DFT results

r2SCAN gives NiAs-type niobium monosulfide a heat of formation of -1.07 eV atom⁻¹.
r2SCAN predicts that neutral v<sub>N</sub> in GaTi<sub>7</sub>N<sub>8</sub> (Fm-3m) (N-rich regime) has an E<sub>f</sub> of 2.73 eV.
the study of a defect (r2SCAN, against HSE06's band edges) gives Ag<sub>i</sub> in δ′-strontium metasilicate (P2<sub>1</sub>/c) a defect formation energy at mid-gap under the most favorable growth conditions of 3.28 eV and a formation energy of the interstitial with the Fermi level at midgap, referenced to the pure element of 3.28 eV.
r2SCAN+rVV10 predicts that ZnAlAsS (Pmn2<sub>1</sub>) has a heat of formation of -0.79 eV atom⁻¹.